| formula | system | functional | remark | isotropic hyperfine constant a(²⁵Mg) [MHz] | anisotropic ²⁵Mg hyperfine coupling constant b (A∥ = a + 2b) [MHz] |
|---|---|---|---|---|---|
| periclase (magnesium monoxide) | silver-on-magnesium substitution, charge +2, spin 1/2, about D4h symmetry, nucleus: Mg with 6 O at 2.05 to 2.17 Å, 3.03 Å from the atom with the most spin, mean of 8 alike | HSE06 hybrid DFT | the isotropic part lacks core polarization | 0.74 | -0.09 |